First-principles data

YPt5 (P6/mmm) by r²SCAN → nearest-neighbour Pt–Pt distance 2.65 Å, distance between the nearest yttrium and platinum atoms 3.06 Å
Ca3Al2As4 (C2/c) by r²SCAN → splitting of the top two valence bands 0.41 eV
Ba6Tl5 (Immm) by r²SCAN → average volume of barium atoms by Bader partitioning 34.5 Å3, average volume of thallium atoms by Bader partitioning 51.5 Å3
Ca2Rh3IrGe4 (No. 115) by r²SCAN → free-carrier plasma frequency 4.20 eV, root-mean-square Fermi velocity 6.77 ×10⁵ m/s, resistivity–mean free path product (ρλ) 19.9 ×10⁻¹⁶ Ω m², smallest principal plasma frequency 3.65 eV, ω_p,max 5.12 eV, product of bulk resistivity and mean free path (ρ_0λ) along the optimal axis 15.7 ×10⁻¹⁶ Ω m²
Sc3Rh2Ga3Ge (No. 189) by r²SCAN → DOS(E_F) 0.51 per eV per atom
LaCoB3O7 (No. 67) by r²SCAN+U → absolute value of the nuclear quadrupole coupling constant of cobalt 103 MHz, highest Co NQR frequency 20.2 MHz
Pu3Br3Cl4 (No. 220) by r²SCAN+rVV10 → μ_Pu 5.28 μB
C4H7BrINS2 (No. 9) by r²SCAN+rVV10 → elastic stiffness constant C44 4.8 GPa, elastic stiffness constant C55 5.4 GPa, elastic stiffness constant C66 10.7 GPa, elastic stiffness constant C15 0.9 GPa, elastic stiffness constant C25 -0.3 GPa, elastic stiffness constant C35 0.1 GPa
Cu2GeTe3 (Fdd2) by r²SCAN+rVV10 → formation energy per atom -0.1 eV/atom; vs measured: Cu2GeTe3 (phase not stated): formation enthalpy = -92 kJ/mol (298 K, EMF)
ScNbCo2 (P4/mmm) by r²SCAN → V_zz(Sc) -1.77 ×10²¹ V/m², Sc-site field-gradient asymmetry parameter 0.00, absolute value of the nuclear quadrupole coupling constant of scandium 9.41 MHz, highest Sc NQR frequency 2.02 MHz, V_zz(Nb) 3.75 ×10²¹ V/m², Nb-site field-gradient asymmetry parameter 0.00
MgTeO4 (No. 30) by r²SCAN → cell volume per atom 11 Å³/atom
SrRhAg (Imma) by r²SCAN → 450 nm reflectance 51 %, 550 nm reflectance 55 %, 633 nm reflectance 56 %, 650 nm reflectance 56 %